First-principles data

compound & system & functional & shortest Rh-C distance to the leaving ligand in the reactant [angstrom] & max. Rh-C bond length, leaving ligand in reactant [angstrom] & total bond order to the leaving ligand (Wiberg-Mayer analysis) & Bader fragment charge of the leaving ligand before dissociation [e] & electronic dissociation energy to unrelaxed fragments [kJ mol⁻¹] \\
\hline
gas-phase reaction Rh(EtCp)(chd) → Rh(EtCp) + chd & chd: 1,3-cyclohexadiene & PBE0-D3(BJ) & 2.088 & 2.126 & 1.83 & -0.23 & 522 \\
gas-phase reaction Rh(acac)(chd) → Rh(acac) + chd & acac: acetylacetonato, chd: 1,3-cyclohexadiene & PBE0-D3(BJ) & 2.062 & 2.113 & 1.99 & -0.05 & 466 \\
gas-phase reaction Rh(iPr-amd)(C2H4)2 → Rh(iPr-amd)(C2H4) + C2H4 & iPr-amd: N,N'-diisopropylacetamidinato & PBE0-D3(BJ) & 2.104 & 2.120 & 1.06 & -0.10 & 213 \\
the gas-phase reaction Rh(acac)(C4H6) → Rh(acac) + butadiene & C4H6: butadiene, acac: acetylacetonato & PBE0-D3(BJ) & 2.066 & 2.110 & 2.04 & -0.09 & 467 \\